Calculated properties

We ran r²SCAN on RuCo5Cu2 (Immm) (+1.5% shear strain between [001] and [100]) and found that its density of electronic states g(E) within roughly 0.2 eV on either side of the Fermi level is 0.756 states/eV per atom, its electron spin polarization in an energy window around EF is -51.47 %, its maximum spin magnetic moment on a single atom is 1.969 μ_B, its energy relative to the unstrained structure is 0.925 meV atom⁻¹ and its shear stress component is 1.701 GPa.
We ran optPBE-vdW on Y2Fe2In (Cmmm) (+1.6% biaxial strain in the (010) plane) and found that its average volume per atom is 21.3 Å³ per atom.